crystal & symmetry & case & functional & remark & formation enthalpy [eV/atom] \\
\hline
Mo3GaC2 & P63/mmc & - & GAM & - & 0.22 \\
FePt$_4$Zn & P4/mmm, No. 123 & - & rev-vdW-DF2 & doubtful: it includes the strain energy of another functional's geometry & -0.27 \\
Ag$_4$Bi & C2/m, No. 12 & - & optB86b-vdW & doubtful: it includes the strain energy of another functional's geometry & 0.06 \\
SrIrPd & Imma, No. 74 & - & HSE06 & - & -0.46 \\
LiGe$_2$ & R$\bar{3}$m, No. 166 & - & RPA@r²SCAN & doubtful: it includes the strain energy of another functional's geometry & -0.07 \\
ZnHg3S2Se2 & Fmm2 & - & PBEsol & - & -0.31 \\
NbMoRuPt & F$\bar{4}$3m, No. 216 & - & HSE06 & doubtful: it includes the strain energy of another functional's geometry & -0.02 \\
Ca$_3$HfTiO$_7$ & I4mm, No. 107 & - & WC & doubtful: it includes the strain energy of another functional's geometry & -3.33 \\
Hf$_6$Ga$_2$Si & P4/mmm, No. 123 & - & PBEsol & - & 0.03 \\
Y4SiGeS2 & Cmmm & - & PET-MAD-S 1.6 (machine-learned potential) & - & -1.66 \\
PbCuAsS$_4$ & I$\bar{4}$, No. 82 & I$\bar{4}$ chemical order, 33% hetero-pairs & r2SCAN & - & -0.17 \\
Tl$_2$PbSe$_3$ & C2/m, No. 12 & - & SOGGA & doubtful: it includes the strain energy of another functional's geometry & -0.31 \\